compound, case, method, remark, enthalpy of mixing from the two-dimensional end members ZrSeTe and ZrSeS of the same structure type [meV atom⁻¹]
Zr4Se4Te3S, sheet, PBE, doubtful: the cell and its end members may not have kept one structure, 2.758